{"compound": "In4Al3GaO12", "space_group": "R3", "method": "r²SCAN", "hole mass (harmonic mean over directions) [m_e]": 3.340}
{"compound": "monoclinic Pt3 Se4 Te2", "space_group": "C2/m", "system": "(010) face, d_slab = 5.8 Å", "method": "LDA", "computed band gap [eV]": 0.0}